First-principles data

At the r²SCAN level, La on Hf's site next to W on Hf's site in monoclinic HfO2 in P21/c (in its lowest form at each charge) (remark: not checked against measurements) shows a charge-state +1 relaxation volume, Fermi level pinned to the valence band edge of 8.4 Å3, a relaxation volume for q = +1, EF at the CBM of 9.3 Å3, a strain derivative of the defect formation energy, dE_f/dε, for biaxial tension in the (001) plane, q = +1, EF at the VBM of -150 meV/% and a formation energy change per unit tensile strain under [100] uniaxial stress, q = +1, EF at the valence band maximum of -28 meV/%.
According to r²SCAN+rVV10, the reaction Ga-O-H* + SiMe3(NMe2) → Ga-O-SiMe3* + HNMe2 (next cycle's ligand exchange; following O-H* + GaMe3 → O-GaMe2* + CH4 and then O-GaMe2* + H2O → O-GaMe(OH)* + CH4 and then O-GaMe(OH)* + H2O → O-Ga(OH)2* + CH4; the grafted Ga is bonded to one O and one OH of the surface) on α-cristobalite SiO₂(101) surface with 4.9 single silanol groups/nm² (lateral cell size 1.63 nm²) (remark: the starting surface has a lower form) has a Δμz per cell (z outward, surface after the step minus surface before, any gaseous product removed) of 0.14 e Å.